DFT results

Calculations on LiAlSe2 (R3m) with SevenNet-0 (machine-learned potential) yield a single-crystal elastic constant C44 of 12.56 GPa, a Poisson's ratio from the Hill-averaged bulk and shear moduli of 0.293, a longitudinal sound speed in the polycrystalline material of 3.961 km s⁻¹, a transverse elastic wave velocity in the polycrystal of 2.144 km s⁻¹ and a Debye temperature (elastic) of 248.2 K.
With MACE-MPA-0+D3(BJ) (machine-learned potential), we obtain for InGaSSe (No. 186) a single-crystal elastic constant C44 of 10.38 GPa and a Poisson's ratio from the Hill-averaged bulk and shear moduli of 0.259.
Calculations on intermetallic Ta4VFe3 (No. 139) with MACE-MPA-0 (machine-learned potential) yield a single-crystal elastic constant C44 of 70.88 GPa, a Poisson's ratio from the Hill-averaged bulk and shear moduli of 0.344, a longitudinal sound speed in the polycrystalline material of 4.793 km s⁻¹, a transverse elastic wave velocity in the polycrystal of 2.340 km s⁻¹ and a Debye temperature (elastic) of 319.3 K.
With rVV10, we obtain for uranium germanide (UGe3) (No. 221) a single-crystal elastic constant C44 of 70.77 GPa, a Poisson's ratio from the Hill-averaged bulk and shear moduli of 0.256, a longitudinal sound speed in the polycrystalline material of 4.222 km s⁻¹, a transverse elastic wave velocity in the polycrystal of 2.419 km s⁻¹ and a Debye temperature (elastic) of 298.4 K.
Calculations on Mo8Co (I4/mmm) with PET-OMat-S (machine-learned potential) yield a single-crystal elastic constant C44 of 73.13 GPa, a Poisson's ratio from the Hill-averaged bulk and shear moduli of 0.344, a longitudinal sound speed in the polycrystalline material of 5.825 km s⁻¹, a transverse elastic wave velocity in the polycrystal of 2.839 km s⁻¹ and a Debye temperature (elastic) of 382.4 K.
With SevenNet-0 (machine-learned potential), we obtain for nickel germanide (NiGe4) (No. 152) a single-crystal elastic constant C44 of 19.30 GPa, a Poisson's ratio from the Hill-averaged bulk and shear moduli of 0.398, a longitudinal sound speed in the polycrystalline material of 3.833 km s⁻¹, a transverse elastic wave velocity in the polycrystal of 1.576 km s⁻¹ and a Debye temperature (elastic) of 205.4 K.
Calculations on calcium manganese iodide (Ca2MnI6) (No. 148) with rev-vdW-DF2 yield a single-crystal elastic constant C44 of 5.64 GPa, a highest spin moment of any atom of 4.344 Bohr magnetons and a Poisson's ratio from the Hill-averaged bulk and shear moduli of 0.264.
With MACE-MPA-0 (machine-learned potential), we obtain for Sr3Ga3Ge2NbO14 (P321) a single-crystal elastic constant C44 of 43.24 GPa, a Poisson's ratio from the Hill-averaged bulk and shear moduli of 0.299, a longitudinal sound speed in the polycrystalline material of 5.402 km s⁻¹, a transverse elastic wave velocity in the polycrystal of 2.891 km s⁻¹ and a Debye temperature (elastic) of 397.6 K.